DFT results

Q: What does ωB97M-V/SMD//B3LYP-D4 give for the second transition state in the aqueous cleavage of the Si-Ge bond of Si(GeH3)(OH)2-GeH3 (a cluster model of SiGe) by HCl (3 further explicit waters, etchant at 1 mol/L, its parts already together, direct path with no adduct; at this point: 2 H transfers)?
A: The intrinsic atomic orbital charge on the central Si is 1.37 e and the intrinsic atomic orbital charge on the leaving Ge is -0.16 e.

Q: What does one-shot HSE06 on r2SCAN+rVV10 orbitals and geometries give for a freestanding (101)-oriented HfO2 thin film 6 cation layers thick, cut from the ferroelectric orthorhombic Pca2_1 phase (bulk polarization along c, pristine surfaces) (remark: not checked against measurements)?
A: The energy of the crystal that it was cut from relative to the bulk monoclinic (P21/c) phase is 71.9 meV per cation.

Q: What does rev-vdW-DF2//r2SCAN+rVV10 give for MoO2Cl2 on hydroxylated bixbyite In2O3(111) with 3.4 bridging OH per nm² (coverage 0.56 × 10¹⁴ cm⁻², molecular state) (remark: not checked against measurements; a bond of the surface opens)?
A: The adsorption energy (negative if bound) is -2.10 eV.

Task: estimate the TASK on r2SCAN geometries result for SnO2 (P42/mnm) heavily doped with S to 1.1×10²¹ cm⁻³ (2.08% substitution of O) (periodic array of neutral dopants, at the undoped r2SCAN lattice, site symmetry m, no spin-orbit coupling) (remark: not checked against measurements; another form is close in energy, and other methods may prefer it).
Answer: dopant scattering potential for electrons (rms matrix element times cell volume, between states 0.65 Å⁻¹ apart and 1.50 eV from the band edge) 23 eV Å³

Task: estimate the r2SCAN+rVV10 result for one Sb atom on defect-free freestanding single-layer 1H-MoSe2 (at its adsorption site).
Answer: Bader charge of Sb 0.08 e, Hirshfeld moment of Sb 2.57 μB, net spin moment 3 μB and shortest Sb-Se distance 3.52 Å

Q: What does HSE06 ΔSCF on r2SCAN+rVV10 geometries give for a Cl atom (in Cl3Hf; bonded to Hf; one of 3 alike) of the adsorbed product of the step Si-H* + HfCl4 → Si-HfCl3* + HCl on H/Si0.5Ge0.5(100)-(2×1) with two H per dimer, one on each atom (surface coverage 0.82 nm⁻²) (remark: its lab check passed, but had no case like this; one random arrangement of the alloy; the product may have lower forms)?
A: The core-level Cl 2p3/2 binding energy (from the vacuum level of the adsorbate-free surface, calibrated to one measured line) is 204.36 eV.

Task: estimate the LAK on r2SCAN geometries result for an In atom (with a share of the trapped electrons; neighbours O at 2.05, 2.24, 2.27 and 2.31 Å; nearest metal In at 3.12 Å; 1.84 Å from the defect) at an O vacancy (charge 0; the missing O was bonded to 3 In and 1 Zn; nearest metals In at 1.8 Å, Zn at 2.4 Å, In at 2.6 Å, In at 2.7 Å and In at 3.0 Å) in amorphous In-Zn-O with In:Zn = 5:1 (remark: such values missed their lab check, which had only other elements; a learned potential made the glass; it may ionize in a larger cell).
Answer: quadrupole coupling C_Q of ¹¹⁵In -200 MHz and field-gradient asymmetry η 0.70

Q: What does a collision-limit estimate on CCSD(T)//PBE0-D3(BJ) give for the gas-phase reaction [Ga(OH)]2 → 2 Ga(OH) (remark: not checked against measurements)?
A: The log10 of an upper bound on the high-pressure rate constant in s⁻¹ (200 °C) is 5.7, the log10 of an upper bound on the high-pressure rate constant in s⁻¹ (300 °C) is 7.8 and the log10 of an upper bound on the high-pressure rate constant in s⁻¹ (400 °C) is 9.3.